tetragonal Mo<sub>5</sub>TiSi<sub>4</sub> (P4/mmm) | MACE-MPA-0 (machine-learned potential) | frequency of the lowest Γ-point optical mode (negative values denote imaginary frequencies) 52.64 cm⁻¹
rhombohedral SnCuAu<sub>2</sub> (R3m), -1% (10-10) biaxial strain | vdW-DF-cx | DOS within ~0.2 eV of E<sub>F</sub> 0.357 states/eV per atom | average v<sub>F</sub> 9.390 10⁵ m/s | average in-plane normal stress (+ tensile, − compressive) -0.354 GPa